Simulation summary

Crystal  Symmetry  Case  Method  Computed bandgap [eV]
RhPtNiAl3  P3m1  -3% biaxial strain in the (0001) plane  HISS  0.00